According to HSE06@PBE, a nanosheet of GeTe has an electron affinity of 3.20 eV.

At the GGA-PBE level, tetragonal Sr3TiMoO7 [I4mm] (+3% isotropic strain within the (100) plane) shows a cell length c of 21.39 Å, a density ρ of 5.116 g/cm³, an average nearest-neighbor distance of 2.159 Å, a shortest O–neighbor distance in the first coordination shell of 1.940 Å, a longest O bond length in the first coordination shell of 2.131 Å and an out-of-plane strain normal to (100) of -1.488 %.

At the MACE-MPA-0 (machine-learned potential) level, Lu3GaN4 [Pm-3m] shows a Hill shear modulus of 126.2 GPa, a Young's modulus (Voigt–Reuss–Hill average) of 310.4 GPa, an elastic stiffness constant C11 of 370.8 GPa, an elastic stiffness constant C12 of 102.1 GPa and an elastic stiffness constant C44 of 121.0 GPa.

According to MS2, WMoO6 [Pmm2] (+1.5% uniaxial strain along [001]) (remark: doubtful) has an electron band mass of 0.24 m₀.

At the r²SCAN level, Ca3BiCoO6 [R-3c] shows a maximum atom-resolved spin moment of 0.000 μ_B.

According to r²SCAN, orthorhombic ZrCr3N4 [Cmmm] (at 9 GPa) has a magnetic moment of 1.05 Bohr magnetons per atom.

At the r²SCAN+D3(BJ) level, CaFCl [P4/nmm] (+1.5% biaxial strain in the (001) plane, other dimensions held) shows an electron band mass of 0.67 m₀.

At the SevenNet-l3i5+D3(BJ) (machine-learned potential) level, trigonal CaMg2N2 [P-3m1] shows a bulk modulus of 114 GPa.